First-principles data

Formula & Symmetry & Theory & Wavenumber of the lowest-lying optical phonon at the Brillouin zone centre (negative if imaginary) [1/cm] \\
\hline
ThBi$_{2}$ & P4/nmm, #129 & r²SCAN & 40.87 \\
NaRbSn$_{2}$I$_{6}$ & P4/mmm, #123 & PET-OMat-S (machine-learned potential) & -75.64 \\